Simulation summary

formula, space group, system, theory, remark, result
(100)-oriented MgBeSn2As4 surface, I-4, 14.4 Å film, GGA-PBEsol, -, VBM depth below vacuum 4.65 eV
Ga3P2As, P3m1, "Cd_{Ga} defect (site 4 of 6), 1 in 18", PET-OMat-S (machine-learned potential), -, substitutional energy 0.92 eV
Fe4CoAl2, R-3m, "neutral Fe_{Co} defect, 28-atom cell, from the pure elements", r2SCAN meta-GGA, doubtful, defect formation energy 0.41 eV
(010)-oriented Fe3Si4 surface, C2/m, 9.0 Å film, DFT-LDA, doubtful, WF 4.91 eV
LiAlP2S6, C2/c, "freestanding sheet, 1 layer", r2SCAN+D3(BJ), -, computed Eg^dir 3.501 eV
Fe3O4, I4_1/amd, "In_{Fe} defect (6-fold site), 1 in 12", GGA-PBEsol, "doubtful: the cells may be in different spin or electronic states, so their differences needn't come from the stated change", D(E) averaged from about 0.4 eV below to about 0.4 eV above EF 0.782 states/eV per atom; spin polarization near the Fermi level -48.58 %; total spin magnetic moment of the cell 42.61 μ_B; largest local spin magnetic moment μ_spin 3.721 μ_B
WAl5, C2/c, "Hf substituting for W, 1 in 6", GGA-PBEsol, -, substitutional energy -0.38 eV
(110)-oriented Sc5ZrIn4 surface, P4/mmm, 9.3 Å film, SevenNet-l3i5 (machine-learned potential), -, γ_surf 0.77 J/m²
Hg2Zn4S3Se3, P1, "Cd_{Zn} defect (site 2 of 4), 1 in 8", B1WC, -, computed largest energy gap near the Fermi level 1.316 eV; computed HOMO-LUMO gap 1.316 eV
Mg4Rh5Zn, P4/mmm, "(110) surface, 4.3 Å film", GGA-PBEsol, -, computed Eg 0.00 eV
(010)-oriented laurionite-type SrHOI surface, -, 8.4 Å film, PBEsol+D3(BJ), -, electron affinity (EA) 1.03 eV
Ti, C2/m, "Sc substituting for Ti (site 1 of 2), 1 in 36", HSE06 hybrid DFT, -, substitutional energy 0.45 eV